Calculated properties

Q: What does r2SCAN give for La2Pt3ZnSn4 (P-4m2) (+3% biaxial strain in the (001) plane) (remark: doubtful)?
A: The energy relative to the unstrained cell is 11.44 meV/atom.

Task: estimate the LDA result for tetragonal Rb2SbSeCl5 (I4mm, tetragonal) (+2.25% shear strain between [110] and [001]).
Answer: energy relative to the unstrained cell -0.124 meV/atom and shear stress 0.217 GPa

Q: What does EAM (force field) give for trigonal Cu2Au3 (P-3m1, trigonal) (+2.4% uniaxial strain along [11-20])?
A: The energy relative to the unstrained cell is 0.275 meV/atom and the uniaxial stress, positive in tension is 0.402 GPa.

Q: What does r2SCAN give for tetragonal CdRbCl2Br (P4/mmm, tetragonal) (+1% uniaxial strain along [001])?
A: The energy relative to the unstrained cell is 0.354 meV/atom and the uniaxial stress, positive in tension is 0.487 GPa.

Q: What does HSE06 give for Mn6GaGe (P4/mmm) (+2% biaxial strain in the (100) plane) (remark: doubtful)?
A: The energy relative to the unstrained cell is 4.977 meV/atom and the mean in-plane stress, positive in tension is 2.338 GPa.

Q: What does PET-OMAD-S (machine-learned potential) give for zinc blende CdSe (F-43m, cubic) (+2.4% biaxial strain in the (110) plane)?
A: The energy relative to the unstrained cell is 7.806 meV/atom and the mean in-plane stress, positive in tension is 1.848 GPa.

Q: What does PBEsol give for Ca2Au4Zn3Ga (P-4m2) (-4.5% uniaxial strain along [110], other dimensions held)?
A: The energy relative to the unstrained cell is 14.49 meV/atom and the uniaxial stress, positive in tension is -5.783 GPa.

Q: What does PET-OMat-S (machine-learned potential) give for ZnGaNO (Pca21) (-3% uniaxial strain along [100])?
A: The energy relative to the unstrained cell is 6.630 meV/atom and the uniaxial stress, positive in tension is -5.790 GPa.